According to HSE06, Hg2Zn5Se2Te5 in P1 has a calculated largest Eg near the Fermi energy of 1.138 eV and a calculated ε(lowest unoccupied) − ε(highest occupied) of 1.138 eV.
According to HSE06, the ScZrP2 (11-20) surface in R-3m (3.7 Å film) has a calculated bandgap of 0.00 eV.
At the r2SCAN+D3(BJ)-ATM level, Sb_Nb in A15 Nb3Si in Pm-3n (1 in 24) shows an energy of substitution of 0.48 eV.
At the PBEsol level, a neutral Cd vacancy (next to 1 Se and 3 Te) in Cd2SeTe in P3m1 (36-atom cell) shows a calculated largest Eg near the Fermi energy of 0.298 eV and a calculated ε(lowest unoccupied) − ε(highest occupied) of 0.000 eV.
At the r2SCAN+rVV10 level, Y2NiGe in P21/m shows a D(E) averaged from about 0.2 eV below to about 0.2 eV above EF of 0.343 states/eV per atom.
At the HSE03 level, the ScAu3 (100) surface in Pmmn (4.8 Å film) (remark: doubtful: it includes the strain energy of another functional's geometry) shows a surface formation energy of 0.93 J m⁻².
At the SCAN+rVV10 level, As_Se (site 2 of 2) in In4S3Se3 in C2 (1 in 9) (remark: doubtful: it includes the strain energy of another functional's geometry) shows an energy of substitution of 1.93 eV.
At the r2SCAN+D3(BJ)-ATM+SOC level, Mg3Ga in R-3m shows a calculated bandgap of 0.00 eV.
According to PET-OMAD-S (machine-learned potential), the In5N4P (11-20) surface in R3m (5.4 Å film) has a surface formation energy of 1.09 J m⁻².
At the vdW-DF2 level, a neutral V-on-Si antisite (10-fold site) in V2WSi6 in C222 (36-atom cell, from the pure elements) (remark: doubtful: it includes the strain energy of another functional's geometry) shows a ΔEf of 0.66 eV.
According to r2SCAN, V3C in Pmmn has a D(E) averaged from about 0.2 eV below to about 0.2 eV above EF of 0.557 states/eV per atom.
According to HSE06, the (110) surface of Y2Ni3 in Cmce (8.8 Å film) has a calculated bandgap of 0.00 eV.
According to LDA, Ti6Ge2Pt in P-62m has a D(E) averaged from about 0.4 eV below to about 0.4 eV above EF of 1.059 states/eV per atom.
According to r2SCAN+D3(BJ), neutral V_Mo (next to 6 S) in Mo2S3Te in P-3m1 (36-atom cell, from the pure elements) has a ΔEf of 6.23 eV.
At the MACE-MPA-0 (machine-learned potential) level, the Ba2Cu3Se2O2 (100) surface in I4/mmm (8.0 Å film) shows a surface formation energy of 0.48 J m⁻².
According to r2SCAN+D4, Au_As in CdAs2 (cadmium diarsenide) in I4122 (1 in 16) (remark: doubtful: it includes the strain energy of another functional's geometry) has an energy of substitution of 1.41 eV.